DFT results

B20 NiSi [P213], Ge substituting for Si, 1 in 16 by PBEsol → energy of substitution 0.66 eV
SrCuBi [P63/mmc], Co substituting for Cu, 1 in 8 by r2SCAN (remark: doubtful: the run may have ended in a false, metastable or unconverged electronic or spin state) → energy of substitution 1.27 eV
ordered SrSe0.8Te0.2 [I4/m, no. 87], S_Se defect, 1-in-16 replacement by HSE06 → energy of substitution -0.04 eV
Ti4W4C5 [R3m, no. 160], vanadium substitutional on Ti (3-fold site), 1-in-8 replacement by SCAN+rVV10 (remark: doubtful: it includes the strain energy of another functional's geometry) → energy of substitution 0.85 eV